Simulation summary

HgScAu₂Si₂ (P6̄m2, #187), +4.5% (0001) biaxial strain | r²SCAN+SOC | average DOS within approximately ±0.2 eV of the Fermi level 0.296 states/eV per atom | strain energy per atom 39.48 meV/atom | mean in-plane stress (negative in compression) 6.960 GPa
ordered Zr₂Se₀.₅S₀.₅ (P6̄m2, #187) | DFT-r2SCAN (remark: doubtful: the average over energy may be far from the value at the Fermi level itself, and can even change the other way) | average DOS within approximately ±0.2 eV of the Fermi level 0.493 states/eV per atom